We ran GGA-PBEsol on GaB2N2P (space group P3m1) (at 8 GPa) and found that its lattice constant a is 2.967 Å, its length of lattice vector c is 7.349 Å, its density is 4.456 g cm⁻³, its average nearest-neighbor distance ⟨dNN⟩ is 1.728 Å, its smallest first-neighbour distance of nitrogen is 1.545 Å and its maximum distance from N to its first-shell neighbors is 1.934 Å.